Calculated properties

* amorphous HfO2 with 6.7 OH per nm², reaction [C4H7O2]* + Hf(NMe2)4 → NMe2* + [C4H7O2]Hf(NMe2)3* (Hf(NMe2)4 = tetrakis(dimethylamido)hafnium) at a full inhibitor layer of butanoic acid (bound by nPrCOOH + OH* → C4H7O2* + H2O; 5.0 per nm²), 1.19 nm² cell: optB88-vdW//r2SCAN+rVV10 (remark: not checked against measurements; from a constrained structure, not a true saddle; one patch of a glass that a learned potential made) transition-state energy (relative to the separated reactants) 2.33 eV, activation barrier (from the adsorbed state) 3.30 eV
* Cu(100) (clean surface), reaction Ru(tmm)(CO)3 → Ru(tmm)(CO)2* + CO* (Ru(tmm)(CO)3 = tricarbonyl(trimethylenemethane)ruthenium) at a full inhibitor layer of (dimethylamino)trimethylsilane (bound by SiMe3(NMe2) → SiC5H14N* + ½ H2; 2.0 per nm²), 1.01 nm² supercell: r2SCAN+rVV10 (remark: not checked against measurements) transition-state energy (relative to the separated reactants) 1.22 eV, activation barrier (from the adsorbed state) 1.80 eV, shift of the transition-state energy by the inhibitor (inhibited less uninhibited surface, each at its best site) 2.46 eV, reaction energy (from the separated reactants to the adsorbed products) 0.44 eV
* Ru(0001) (clean surface), reaction Hf(NMe2)4 → C8H23HfN4* + H* (by C-H scission; Hf(NMe2)4 = tetrakis(dimethylamido)hafnium) at a full inhibitor layer of 1,2-ethanedithiol (bound by ethanedithiol → C2H5S2* + ½ H2; 3.2 per nm²), less one molecule per cell,, 1.57 nm² supercell: rev-vdW-DF2//r2SCAN+rVV10 (remark: not checked against measurements) transition-state energy (relative to the separated reactants) -0.05 eV, activation barrier (from the adsorbed state) 0.90 eV, shift of the transition-state energy by the inhibitor (inhibited less uninhibited surface, each at its best site) 2.78 eV, reaction energy (from the separated reactants to the adsorbed products) -0.83 eV
* TiN(111), with a full layer of O in the places of the next N, and H on one O in three, reaction O-[C6H11]* + Hf(NMe2)4 → O-Hf(NMe2)3* + [C6H11]NMe2 (Hf(NMe2)4 = tetrakis(dimethylamido)hafnium) at a full inhibitor layer of 3-hexyne (bound by hexyne + H* → C6H11*; 3.1 per nm²), less one molecule per cell,, 1.62 nm² cell: r2SCAN+rVV10 (remark: not checked against measurements; a surface atom is drawn up, over an unknown barrier; from a constrained structure, not a true saddle; other bonds change too) transition-state energy (relative to the separated reactants) 2.69 eV, activation barrier (from the adsorbed state) 3.30 eV